{"formula": "PuNa4O4", "sg": "No. 12", "xc": "r2SCAN", "energy offset ΔE to the next same-spin valence band [eV]": 0.08}
{"formula": "NbHTeS", "sg": "No. 160", "xc": "HSE06", "calculated band gap [eV]": 1.64}
{"formula": "PdCo6La12", "sg": "No. 204", "xc": "r2SCAN", "formation energy per atom [eV per atom]": -0.04}
{"formula": "CeNi3In6", "sg": "Pmmn", "xc": "r2SCAN", "net magnetization [μB/atom]": 0.00}